monoclinic (P21/c) ZrO2, clamped to the polar phase's (101) plane at -2% biaxial strain, in its own lowest orientation; DFT-LDA (remark: not checked against measurements; the monoclinic phase is strongly distorted); energy relative to the polar Pca21 film: 41.1 meV per formula unit